Calculated properties

crystal & space group & theory & remark & result \\
\hline
InAlNbSe$_{5}$ & #186 & r²SCAN+rVV10 & the magnetic order is undecided & largest atomic moment 0.74 μB; magnetisation 0.06 T; size of the spin polarisation at Fermi level 92 %; lead of parallel spins over the best other order 0.0 meV per magnetic atom \\
La$_{2}$Fe$_{3}$Sn$_{5}$ & #51 & DFT-r2SCAN & the magnetic order is undecided & largest atomic moment 2.93 μB; magnetisation 0.40 T; size of the spin polarisation at Fermi level 14 %; lead of parallel spins over the best other order 1 meV per magnetic atom \\
Ca$_{10}$Ni$_{29}$H$_{34}$ & #123 & DFT-r2SCAN & the magnetic order is undecided & largest atomic moment 0.84 μB; magnetisation 0.26 T; size of the spin polarisation at Fermi level 61 %; lead of parallel spins over the best other order -4 meV per magnetic atom \\
Mn$_{4}$B$_{6}$PoO$_{12}$ & #217 & r²SCAN+U & - & largest atomic moment 4.10 μB; magnetisation 0.00 T; lead of parallel spins over the best other order -16.2 meV per magnetic atom \\